Within transition-state theory on rev-vdW-DF2//r2SCAN+rVV10 (no better than guessing on published processes), the initial uptake of tricarbonyl(trimethylenemethane)ruthenium after the inhibitor 3-hexyne (100 Pa; a layer with a one-molecule gap in each cell wherever it stays) on clean Co(0001) vs. amorphous SiO2 with 4.1 OH/nm² (precursor supplied at 10 Pa) (remark: this method missed its lab check on sticking probabilities; first steps on ideal surfaces, not a film's selectivity; one patch of a glass that a learned potential made; the limits are for a further step that takes 1 s or no time; the reference surface relaxed to a lower form; the slab has a lower form; this approach missed its lab check on selectivity; uptake on Co(0001) is rough) is found to have a lower limit of log_10[R_uptake(Co(0001))/R_uptake(SiO2)] at 250 °C of 2.2, a lower limit of log_10[R_uptake(Co(0001))/R_uptake(SiO2)] at 350 °C of 1.9, an upper bound on log10 of the uptake-rate ratio, Co(0001) to SiO2, at 250 °C of 4.6 and an upper bound on log10 of the uptake-rate ratio, Co(0001) to SiO2, at 350 °C of 5.9.